Calculated properties

- CoPd₃ [I4/mmm, #139]: DFT (PBEsol) D(E) averaged from about 0.2 eV below to about 0.2 eV above EF 1.119 states/eV per atom, average Fermi velocity 2.960 10⁵ m/s, near-EF spin polarization -60.78 %, maximum local spin moment 2.098 μB [measured: CoPd3 (phase not stated): ordered moment 2 μB (for Co, neutron diffraction)]
- Au₃BiSe₄ [C2/m, #12]: DFT (PBEsol) D(E) averaged from about 0.2 eV below to about 0.2 eV above EF 0.286 states/eV per atom
- SiC [Imm2, #44]: vdW-DF3-opt1 calculated minimum direct band gap 1.632 eV [measured: SiC (cubic, F-43m): smallest direct gap 6.0 eV (300 K)]
- pyrite-type TiO₂ [Pa3̄, #205]: r2SCAN meta-GGA calculated density 4.627 g cm⁻³, ⟨dNN⟩ 1.984 Å, a 4.858 Å, mean bond length between the Ti site and its 6 nearest neighbours 1.984 Å [measured: TiO2 (orthorhombic): density 4170 kg/m³ (293 K)]
- CsZnSbBr4Cl2 [C2]: HSE06 hybrid DFT calculated bandgap energy 3.81 eV
- MgZn4Se3Te2 [R3m], +1% biaxial strain in the (0001) plane: rev-vdW-DF2 calculated bandgap energy 0.51 eV
- YPt₂Zn₃ [Imm2, #44], with the lattice vectors of YPt₂Au₃: DFT-LDA calculated bandgap energy 0.00 eV
- ordered Ba₂Si₀.₅Ge₀.₅O₄ [Pmn2₁, #31]: rigid-ion Morse (force field) (remark: doubtful: the cell and its end members may not have kept one structure) energy relative to the composition-weighted average of Ba₂SiO₄ and Ba₂GeO₄ in their Pnma forms 2.631 meV per atom
- ZrTa₂NbB₄ [Pmm2, #25]: PET-MAD-S 1.6 (machine-learned potential) cell volume per atom 11.8 Å³/atom
- YRh₂NiB [P4/mmm, #123], under uniaxial strain of -2% in the [100] direction: LAK D(E) averaged from about 0.2 eV below to about 0.2 eV above EF 0.066 states/eV per atom
- Rb2TeBr4 [I4/mmm], on the lattice of Rb2SeBr4: DD-PBE0 calculated bandgap energy 3.96 eV
- BaMoO₄ [P2₁/m, #11]: DFT (PBEsol) formation energy from the elements -2.55 eV/atom [measured: BaMoO4 (I41/a): formation enthalpy -373.8 kcal/mol (298 K)]